First-principles data

Within optB88-vdW//rev-vdW-DF2, the surface reaction H2_ads + Cl_ads → HCl_ads + H_ads on Cu(111) (remark: the same calculation in rev-vdW-DF2 missed its lab check) is found to have an activation barrier from the separately adsorbed reactants of 1.11 eV. Within RPBE//rev-vdW-DF2, the surface reaction SiN(CH3)2(ads) + H(ads) → HN(CH3)2(ads) + Si(ads) on Si-terminated IrSi(011) (lattice parameters b < a < c) is found to have an activation barrier from the separately adsorbed reactants of 0.88 eV.